First-principles data

compound & case & method & remark & log10 of the net rate per site in s⁻¹, ignoring competing reactions (150 °C) & log10 of the net rate per site in s⁻¹, ignoring competing reactions (250 °C) & log10 of the net rate per site in s⁻¹, ignoring competing reactions (350 °C) & log10 of the net rate per site in s⁻¹, ignoring competing reactions (450 °C) \\
\hline
aminated m-HfO$_2$(001) with 3.8 bridging NH$_2$/nm² and 3.8 bridging OH/nm² & reaction O-H* + Hf(NMe2)4 → O-Hf(NMe2)3* + HNMe2 (Hf(NMe2)4 = tetrakis(dimethylamido)hafnium), 1.06 nm² cell, gas at 10 Pa & transition-state theory on optB88-vdW//r²SCAN+rVV10 & r2SCAN+rVV10 missed its lab check on sticking probabilities; a lower path may exist; crowded by its periodic images; the slab has a lower form & 4.1 & 4.0 & 2.9 & 1.7 \\